First-principles data

| Compound | Space group | System | Functional | Result |
|---|---|---|---|---|
| MnNi3Ga | C2/c | (010) surface, 12.9 Å film | PBEsol | E_surf 2.6 J m⁻² |
| silver palladium tin fluoride Ag₂PdSnF₈ | P1̄ | (110) surface plane, 11.2-Å-thick slab | HSEsol | calculated band gap 2.8 eV |
| calcium magnesium sulfide Ca₅MgS₆ | C2/m | - | HSEsol | calculated width of the largest electronic gap close to E_F 3.433 eV; calculated E_gap (HOMO-LUMO) 3.433 eV |
| Mg-Ni compound MgNi₅ | Cmmm | (100) surface plane, 10.7-Å-thick slab | SOGGA | density of states within about 0.2 eV of the Fermi energy 1.467 states/eV per atom; DOS spin polarization near E_F -67.48 %; highest spin magnetic moment among all atomic sites 0.634 μB |